Simulation summary

crystal & space group & theory & permittivity at 633 nm (ε1) & permittivity at 633 nm (ε2) \\
\hline
cubic CoNi₇ & Fm3̄m & r²SCAN & -14 & 25 \\
tetragonal Ba₂Te₃ & I4₁/amd & r2SCAN+rVV10 & 1.9 & 0.72 \\
YSc5Au6 & Immm & r²SCAN & -3.5 & 6.6 \\
Hf2Zr3Zn & P4/mmm & r²SCAN & -5.4 & 21 \\
orthorhombic Ca₃Ge₃Pd₂ & Cmcm & r²SCAN & 2.8 & 14 \\
cubic CrTa₂W & Fm3̄m & r²SCAN & 4.1 & 21 \\
Ir4SnBi12 & Im-3 & r2SCAN+rVV10 & 1.2 & 31 \\
tetragonal InSiZr₄ & P4/mcc & r²SCAN & -2.3 & 19 \\